{"compound": "monoclinic gallia", "system": "Mg(Ga)–C(O) center, in its lowest form at each charge", "method": "HSE06", "remark": "the pair may not be bound; the supercell may bias an open shell's anisotropy; its two charges lie on unlike sites or axes; not checked against measurements", "ε(0/-1) − E_VBM at ΔV/V = -1.5% (hydrostatic) [eV]": 3.383, "ε(0/-1) − E_VBM at ΔV/V = +1.5% (hydrostatic) [eV]": 3.290, "(0/-1) charge transition level above the VBM at +2% biaxial strain in the (001) plane [eV]": 2.749, "CTL (0/-1) referenced to the valence band edge at -1% strain, uniaxial loading along [100] [eV]": 3.500, "CTL (0/-1) referenced to the valence band edge at +1% strain, uniaxial loading along [100] [eV]": 3.165}
{"compound": "zincblende Si₀.₅Ge₀.₅", "system": "point defect Pd(Si), an ordered alloy, in its lowest form at each charge", "method": "HSE06", "remark": "the same atoms are lower as another defect; the spin is unsure; not checked against measurements", "ε(0/-1) − E_VBM at ΔV/V = -1.5% (hydrostatic) [eV]": 0.740, "ε(0/-1) − E_VBM at ΔV/V = +1.5% (hydrostatic) [eV]": 0.733, "ε(0/-1) − E_VBM at -2% (001) biaxial strain, lowest-energy orientation [eV]": 0.776, "ε(0/-1) − E_VBM at +2% (001) biaxial strain, lowest-energy orientation [eV]": 0.486, "ε(0/-1) − E_VBM for the lowest-energy orientation under [110] uniaxial stress at -1% strain [eV]": 0.694, "ε(0/-1) − E_VBM for the lowest-energy orientation under [110] uniaxial stress at +1% strain [eV]": 0.661}